Computed values

- TaCo5 in Cmmm: optB88-vdW (remark: doubtful: it includes the strain energy of another functional's geometry) energy of formation -0.1 eV per atom